Calculated properties

Task: estimate the r2SCAN result for Y3Mg2Ga in P-3m1, #164.
Answer: shortest Y–Mg distance 3.17 Å and shortest Y–Ga distance 3.18 Å

Q: What does r2SCAN give for La4Ni2Ag5 in P2/m, #10?
A: The nearest-neighbour Ni–Ni distance is 2.46 Å, the shortest Ni–Ag distance is 2.74 Å, the nearest-neighbour Ag–Ag distance is 2.88 Å and the shortest La–Ni distance is 2.91 Å.

Task: estimate the r²SCAN+U result for Ca2CoAlO5 in P1, #1.
Answer: shortest Al–O distance 1.73 Å, shortest Co–O distance 1.86 Å and shortest Ca–O distance 2.27 Å

Task: estimate the r2SCAN result for MnNi4Pt in Cmmm.
Answer: nearest-neighbour Ni–Ni distance 2.44 Å and shortest Mn–Pt distance 2.58 Å